Calculations on rhombohedral KNbO3 (R3m) (+1% uniaxial strain along [1-100]) with HSE06 (remark: doubtful: the cells may differ in a second way, such as a distortion that only some of them made, so their differences needn't come from the stated change) yield a calculated bandgap of 3.5 eV.
Calculations on Cd3BeMg2Te6 (P3m1) with MN15 yield a calculated bandgap of 2.9 eV.